{"formula": "diffusion of the pair of substitutional W and a vacancy on Si sites along the (011) twin boundary in MnP-type NiSi", "xc": "RPBE", "remark": "not checked against measurements", "energy change on moving the defect from bulk NiSi to the boundary (negative if energetically favourable) [eV]": -0.58}